DFT results

crystal	symmetry	case	method	remark	result
hydroxylated wurtzite ZnO(0001) with 5.6 bridging OH/nm²	-	reaction O-InMe2* + H2O → O-InMe(OH)* + CH4 (co-reactant's ligand exchange; following O-H* + InMe3 → O-InMe2* + CH4; the grafted In is bonded to one O and one OH of the surface), 1.08 nm² cell	transition-state theory on rev-vdW-DF2//r2SCAN+rVV10	r2SCAN+rVV10 missed its lab check on barriers; the polar slab has an unscreened field	log10 of the rate constant of crossing the barrier in s⁻¹ (from the adsorbed state, 400 °C) 5.4
amorphous InGaZnO4	-	O atom (bonded to 1 Ga and 2 Zn; 2.55 Å from the defect) at an O vacancy holding two H (charge 0; as two H on metals; the missing O was bonded to 2 In, 1 Ga and 1 Zn; nearest metals In at 2.1 Å, Zn at 2.2 Å, Ga at 2.3 Å, In at 2.6 Å and Zn at 3.0 Å)	r2SCAN	such values missed their lab check; a learned potential made the glass	quadrupole coupling C_Q of ¹⁷O 5.64 MHz; field-gradient asymmetry η 0.05
clean Ru(0001) surface	-	band of the antisymmetric C-H stretch of CH3 bonded to C (2 modes per cell) at the reacting site before the step Et* + H* → C2H6 (earlier: C2H6 dissociates at a bond to H), 1.0 nm² cell	PBEsol	not checked against measurements	infrared intensity (per cell, field normal to the surface) 2.3 km/mol
wurtzite AlN with Sc on 25% of the cation sites, with the dopants filling whole columns along c	-	stress-free, Al36Sc12N48 cell, single domain	r2SCAN	-	piezoelectric constant d33 12.5 pm/V; piezoelectric constant d31 -4.7 pm/V; piezoelectric constant d15 -2.5 pm/V; piezoelectric constant d33,f of a clamped film (along c) 8.12 pm/V
amorphous silicon oxycarbide with 9% C and no H (modelled as Si42C10O64)	-	one Ne atom, at one cell's lowest site, centred 2.92 Å from the nearest atom of the undisturbed glass, closest contact Ne to O 2.92 Å	r2SCAN+rVV10	not checked against measurements; the glass is a bond-switching model	solution energy (from the free gas, negative if bound) -0.14 eV; zero-point correction to the solution energy 0.01 eV
EtCp-covered Ir(111)	-	1.03 nm² cell	optB88-vdW//rev-vdW-DF2	not checked against measurements	mean formation energy per adsorbate (1.0 per nm², against CH4(g) and H2(g)) 4.76 eV; mean formation energy per adsorbate (1.9 per nm², against CH4(g) and H2(g)) 4.91 eV; mean formation energy per adsorbate (2.9 per nm², against CH4(g) and H2(g)) 5.21 eV
the fcc Cu(111) / 7 atomic planes of bcc Ta(110) / fcc Cu(111) junction	-	listed from the bottom up, matched at 14:10:14 surface cells, strained by up to 2.1%, each crystal's close-packed rows turned from the last one's by 9° then 9°, the two leads aligned	r2SCAN	this method missed its lab check; an idealized interface	work of adhesion (between the Ta and the upper Cu) 3.49 J/m²
rock-salt AlN co-doped with 8.33 at.% Mg and 8.33 at.% Ti (cation basis)	-	stress-free, one quasi-random Al40Mg4Ti4N48 cell	r2SCAN+rVV10	-	effective coordination number of Al 6.0; mean bond length of Al 2.028 Å; effective coordination number of Ti 5.9; mean bond length of Ti 2.045 Å; effective coordination number of Mg 6.0; mean bond length of Mg 2.111 Å
diamond-cubic Ge	-	substitutional chromium, net spin 2 μB at charge 0 and 3 μB at charge -1	HISS + one-dimensional multiphonon theory with HSE06 coupling	may be a broken-symmetry spin state; the carrier changes its orbital on the way; from an extrapolated curve; other routes probably dominate; such values missed their lab check badly, and real capture can be far faster	direct multiphonon capture cross-section at 300 K (electron capture at charge 0) 2.2e-22 cm²
CoSi	P213	jump of one host Si atom into a neighboring Si vacancy, 2.71 Å jump with fractional vector -0.19, 0.31, 0.5	RPBE	not checked against measurements; not relaxed in its magnetic state	energy barrier 0.91 eV
polar orthorhombic (Pca21) ZrO2 with Si on 3.12% of the cation sites and uncompensated vacancies on 1.56% of the O sites	-	stress-free, one quasi-random Zr31SiO63 cell, single domain, axis 1 the long one and 3 along the polarization as counted from fluorite	r2SCAN	not checked against measurements	elastic constant C44 78 GPa; elastic constant C55 73 GPa; elastic constant C66 107 GPa
CH₃CH(CH)NC(CH₃)O/Co(0001)	-	-	rev-vdW-DF2	-	net Bader charge on the adsorbate -0.97 e; work function change on adsorption (one adsorbate per 0.85 nm²) -1.14 eV; highest harmonic wavenumber of the adsorbate 3067 cm-1
polar orthorhombic (Pca21) Hf0.5Zr0.5O2	-	clamped to the polar phase's (111) plane at -2% biaxial strain, in its own lowest orientation, one quasi-random Hf16Zr16O64 cell	HSE06 on r2SCAN+rVV10 geometries	not checked against measurements	calculated band gap 5.73 eV
N on O's site in amorphous In2O3	-	at an O site originally bonded to In at 2.04 Å, In at 2.05 Å, In at 2.10 Å	HSE06	a learned potential made the glass; not checked against measurements, and a related check on crystals missed; a single hole may be bound too weakly; one site in one model; may include the glass's own relaxation	effective correlation energy U -0.58 eV
Ne–Pd pair (neutral atoms, isolated)	-	lowest electronic state found, relative to the separate atoms	scalar-relativistic PBE0	not checked against measurements	interaction energy (0.2 Å apart) 8576.8 eV; interaction energy (0.25 Å apart) 5280.2 eV; interaction energy (0.3 Å apart) 3443.0 eV; interaction energy (0.35 Å apart) 2369.3 eV; interaction energy (0.4 Å apart) 1700.7 eV; interaction energy (0.45 Å apart) 1242.1 eV
amorphous 4:1:1 indium-gallium-zinc oxide	-	In atom (bonded to 5 O; 3.91 Å from the defect) at an O vacancy holding two H (charge +2; as one H on metal and a hydroxyl; the missing O was bonded to 3 In and 1 Zn; nearest metals Zn at 1.9 Å, In at 2.1 Å, In at 2.2 Å, In at 2.4 Å and In at 3.6 Å)	HSE06 on r2SCAN geometries	such values missed their lab check, which had only other elements; a learned potential made the glass	quadrupole coupling C_Q of ¹¹⁵In -159 MHz
gaseous RhO2	-	name: rhodium dioxide	ωB97M-V//ωB97X-D3(BJ)	-	change in the anion's energy on relaxing from the neutral's geometry -0.08 eV
reaction Al(CH2CHCH2)(N(CH3)2)* → Al(N(CH3)2)* + CH2CHCH2* on Al/Co-terminated CoAl(110)	-	-	RPBE//rev-vdW-DF2	this method puts whole depositions too far uphill	reaction energy (each species adsorbed separately) -0.66 eV
rhombohedral InGaZnO₄ (R3m) with Sn substituting for 25% of the Ga (3.1×10²¹ dopants per cm³)	-	crystal with Ga and Zn in separate layers, periodic array of neutral dopants, at the undoped r2SCAN lattice, no spin-orbit coupling	HSE06 on r2SCAN geometries	not checked against measurements	band velocity relative to the undoped band's (corrected for the array's band folding, at the Fermi surface) 1; spectral weight kept by the unfolded band (at the Fermi surface) 82 %; share of the band on Sn (at the Fermi surface) 16 %; share of the band on the replaced atom before doping (at the Fermi surface) 4.3 %
β-Si3N4(0001) with 6.0 F and 6.0 NH per nm², after adsorbing 2.7 HF per nm²	-	removal of one surface atom as SiF4(g), 1.50 nm² cell	r2SCAN+rVV10	not checked against measurements; a rebuilt layer, which a real surface needn't reach; an upper bound	removal energy (at the easiest site found, with any ligands taken from the surface) 0.13 eV
clean W(110) surface	-	reaction HfI4 → HfI3* + I* at a full inhibitor layer of 3-hexyne (bound by hexyne → C6H9* + ½ H2; 3.4 per nm²), less one molecule per cell,, 1.48 nm² cell	optB88-vdW//r2SCAN+rVV10	not checked against measurements	reaction energy (from the separated reactants to the adsorbed products) -1.94 eV
dissociative attachment (e + FeF → Fe⁻ + F, gas phase)	-	-	B2GP-PLYP-D3(BJ)//ωB97X-D3(BJ)	not checked against measurements; a ground state's spin is unsure	thermochemical threshold energy at 0 K 4.53 eV
suspended 6-cation-layer-thick TiO₂ membrane cut parallel to the (112) plane of anatase (I41/amd)	-	with 1 × (O replaced by 2 Cl) on each face per 29 Å² cell	r2SCAN+rVV10	not checked against measurements; the k-mesh can miss a band edge	ionisation energy (mean of both faces) 8.05 eV; electron affinity (mean of both faces) 5.98 eV; calculated band gap (counting any surface states) 2.06 eV
dissociation of adsorbed MoBr into adsorbed Mo and Br on Mo(321)	-	-	rev-vdW-DF2	this method puts whole depositions too far uphill	reaction energy (each species adsorbed separately) -0.01 eV